Computed values

According to r2SCAN+rVV10, the reaction Si-H* + Zr(NMe2)4 → Si-Zr(NMe2)3* + HNMe2 (ligand exchange on a hydrogen-ended surface) on Si(111) with a monolayer of hydrogen (one H bound to each top Si) (1.15 nm² cell) has a length of the new Zr-Si bond in the product of 2.84 Å.